Crystal; Space group; Method; Average volume per atom [Å3/atom]
O6 Pu1 Rb2 Sr1; Fm3̄m; r²SCAN; 17.4